Crystal  Symmetry  System  Method  Remark  Result
Ti5Ga3  I4/mcm  (101) surface, 4.4 Å film  PBEsol+DMFT  -  largest lasting moment of a d shell in the paramagnet 0.642 μB; largest instantaneous moment of a d shell 1.780 μB; mass enhancement of the quasiparticles 1.417
Ti-Ru-Ga compound Ti5Ru4Ga  P4/mmm  (110) face, 8.7 Å thick  PET-OMat-S (machine-learned potential)  -  surface energy 2.1 J/m²
rubidium nickel sulfide (Rb2NiS2)  Immm  arsenic dopant on a sulfur site, 12.5% As doping  DFT (r2SCAN)  -  net spin moment of the cell 1 μB; largest spin moment on one atom 0.333 μB
tantalum tungsten vanadium sulfide (Ta2WVS8)  P-6m2  -  r2SCAN-L  doubtful  density of states within about 0.4 eV of the Fermi level 0.374 states/eV per atom
strontium iridium arsenide (SrIr2As2)  I4/mmm  (100) face, 8.1 Å thick  DFT-LDA  -  work function 3.8 eV
tantalum monophosphide  I41md  manganese dopant on a tantalum site, 25% Mn doping  HSE06+SOC  doubtful: the moment doesn't fit the electron count, so bands are partly filled on this k-mesh  calculated gap between filled and empty levels 0.000 eV; net spin moment of the cell 2.694 μB; largest spin moment on one atom 3.816 μB; largest orbital moment on one atom, in size 0.038 μB
InAl3P2As2  P-4m2  neutral aluminum monovacancy (next to 4 P), cell size N_atoms = 32  r2SCAN+rVV10  -  calculated widest gap near the Fermi level 1.534 eV; calculated gap between filled and empty levels 0.000 eV
Mn-Au compound MnAu3  I4/mmm  (100) face, 6.0 Å thick  hybrid DFT (HSE06)  -  calculated band gap 0.0 eV
trirutile-type MgBi2O6  -  phosphorus dopant on a bismuth site, 1 of 8 replaced  DFT (PBEsol)  -  substitution energy -2.5 eV
Ta2SnO6  C2/c  Ge substituting for Sn, 1 in 4  r2SCAN-L  doubtful: it includes the strain energy of another functional's geometry  substitution energy 0.5 eV
Ta-Ir-Au compound Ta2Ir2Au  P4/mbm  neutral antisite iridium on the tantalum sublattice, cell size N_atoms = 30  DFT (r2SCAN)  -  mean outward shift of the defect site's first shell of neighbours -0.007 Å; largest shift of a host atom 0.094 Å
copper manganese germanide (CuMn2Ge2)  Pmma  neutral carbon interstitial defect, cell size N_atoms = 30  hybrid DFT (HSE06)  -  density of states within about 0.4 eV of the Fermi level 0.313 states/eV per atom; spin polarisation near the Fermi level -12.96 %; net spin moment of the cell 39.12 μB; largest spin moment on one atom 3.709 μB
Hf2Ta2CN3  P-3m1  molybdenum dopant on a tantalum site, 1 of 8 replaced  r2SCAN+SOC  -  substitution energy 1.4 eV
hexagonal rhodium monoboride  -  (10-10) face, 8.7 Å thick  DFT (r2SCAN)  -  surface energy 2.6 J/m²
manganese gold oxide (MnAuO3)  P21/m  (100) face, 8.9 Å thick  HISS  not the ground state  ionization potential 8.9 eV
Cd2Hg4Se3Te3  Cm  -  hybrid DFT (HSE06)  -  calculated widest gap near the Fermi level 0.282 eV; calculated gap between filled and empty levels 0.282 eV
HfZr2Rh3  -  (001) film, about 15 Å thick (on the ordered crystal's own axes), with Ir for the outermost Rh  DFT (PBEsol)  -  work function 3.9 eV
ZnPS3  P-1  -  HSE06+D3  doubtful  mean electron mass 0.71 electron masses
Mg6Si2N  Fm-3m  (111) surface, 14.6 Å film  DFT-LDA  -  work function 4.1 eV
Ag-In-Sn compound Ag3In4Sn  P3m1  lead dopant on a tin site, 1 of 4 replaced  PET-OMat-S (machine-learned potential)  -  substitution energy 0.1 eV
PdCu4In  F-43m  neutral H interstitial, 24-atom cell  rev-vdW-DF2  -  density of states within about 0.4 eV of the Fermi level 0.334 states/eV per atom
Na2Ga2GeSe6  Fdd2  -  hybrid DFT (HSE06)  -  calculated widest gap near the Fermi level 2.827 eV; calculated gap between filled and empty levels 2.827 eV
Hf-Nb-Mn-Ru compound HfNb5Mn4Ru2  I4mm  close dopant pair  DFT (r2SCAN)  -  density of states within about 0.4 eV of the Fermi level 0.434 states/eV per atom; interaction energy of the pair (negative for attraction) -0.244 eV
Ta2PtPd4  C2/m  -  r2SCAN+SOC  -  energy of formation -0.5 eV per atom